DFT results

| Crystal | Symmetry | Case | Theory | m_Rh, lowest-energy state [μ_B] | Relaxation volume in the lowest-energy state [Å³] | Minimum Rh-C distance in the ground state [angstrom] |
|---|---|---|---|---|---|---|
| Ta2C | P-3m1 | Rh migration by the vacancy mechanism, on Ta's site, paired with a vacancy of Ta | r²SCAN | 0 | -5.2 | 2.18 |